## amorphous InGaZnO4 of low density (5.24 g/cm³), Ga atom (bonded to 4 O; 2.43 Å from the defect) at interstitial H (charge -1; as a hydroxyl; nearest metals Ga at 2.4 Å, Zn at 2.5 Å, Zn at 2.5 Å, In at 2.6 Å and In at 3.1 Å)
LAK on r2SCAN geometries results
remark: such values missed their lab check; a learned potential made the glass; metals trap two of the electrons, and in HSE06 such forms are almost never as stable as charge +1; includes a lasting rearrangement of the glass
C_Q (e²qQ/h) of ⁷¹Ga: 17.7 MHz